Simulation summary

Th at the Σ11 (113)[1-10] symmetric tilt grain boundary in fcc Ir, substituting for Ir 2.3 Å from the boundary plane, one solute atom per 0.86 nm² | DFT (r2SCAN) (remark: this method missed its lab check) | segregation energy ΔE_seg from a bulk Ir substitutional site (negative if bound) -0.33 eV